Ti$_2$PdSi$_2$ (No. 71) by PBEsol+DMFT -> largest long-lived d-shell local moment in the paramagnetic state 0.154 μ_B, maximum short-time (τ = 0) d-shell moment 1.649 μ_B, effective mass enhancement 1.170
ordered Sr$_2$Sb$_{0.5}$As$_{0.5}$ (No. 123) by LDA -> near-Fermi-level density of states (DOS, window half-width ≈ 0.2 eV) 0.522 states/eV per atom
LiNbO3-type zinc metagermanate (No. 161), strained +3.6% in shear between [1$\bar{1}$00] and [11$\bar{2}$0] by r2SCAN+D3(BJ) -> average high-frequency dielectric constant 4.297, long-wavelength index of refraction (isotropic average) 2.073
LaPdGaN (P4/nmm) by PBEsol -> wavenumber of the lowest-lying optical phonon at the Brillouin zone centre (negative if imaginary) 87.63 cm-1, phonon-limited basal-plane resistivity at 300 K 24.88 μΩ·cm, phonon contribution to the c-axis resistivity at 300 K 33.62 μΩ·cm, electron-phonon coupling parameter 0.488, electron mean free path (EMFP) at 300 K 7.099 nm
BaRhNiGa2 (I-4m2) by r²SCAN -> near-Fermi-level density of states (DOS, window half-width ≈ 0.2 eV) 0.377 states/eV per atom, Drude ħω_p (rms average over x, y and z) 3.942 eV, unscreened plasma energy in the basal plane 3.658 eV, unscreened plasma frequency along c 4.457 eV, directionally averaged resistivity–mean free path product 19.22 10⁻¹⁶ Ω m², ρλ perpendicular to the c-axis 22.52 10⁻¹⁶ Ω m²
Hf4PtPd (P4/mmm), -1.2% uniaxial strain along [001] by PBEsol -> wavenumber of the lowest-lying optical phonon at the Brillouin zone centre (negative if imaginary) 62.27 cm-1
Ru$_7$Al$_2$ (No. 164) by PBEsol -> volumetric mass density 10.36 g/cm3, mean nearest-neighbour distance 2.528 Å, lattice constant a 4.252 Å, lattice parameter c 7.799 Å, d$_{avg}$ (Ru site to first-shell neighbours) 2.698 Å
beta-Ti$_3$Au (No. 223) by PBEsol -> E$_{form}$ -0.42 eV atom⁻¹
BaBi$_2$Al$_2$O$_7$ (No. 155) by MACE-MPA-0 (machine-learned potential) -> volume 18.7 Å3/atom
Ta$_5$Pt (No. 65) by PBEsol -> near-Fermi-level density of states (DOS, window half-width ≈ 0.2 eV) 0.759 states/eV per atom, shear modulus (VRH average) 78.74 GPa, Young's modulus (Voigt–Reuss–Hill average) 211.8 GPa, VRH Poisson's ratio 0.345, polycrystalline longitudinal sound velocity 4.321 km s⁻¹, transverse sound velocity v$_t$ of the polycrystalline aggregate 2.101 km s⁻¹
Ca$_2$MnO$_3$ (No. 71) by HSE06 -> E$_{form}$ -2.51 eV atom⁻¹
Cu3Au-type AuAg$_3$ by PBEsol -> volume 16.7 Å3/atom